LiGaS2 [R3m]
functional: DFT (PBE)
enthalpy of formation: -0.92 eV/atom

GeSn4S5 [I4/mmm]
functional: DFT (PBEsol)
atomic volume: 22.9 Å³ per atom

Li8PbO6 [R-3]
functional: DFT (PBE)
calculated E_g: 2.34 eV

TiCrAlC [P3m1], P3m1 order with 33% unlike pairs
functional: r2SCAN meta-GGA
average DOS within approximately ±0.4 eV of the Fermi level: 0.593 states/eV per atom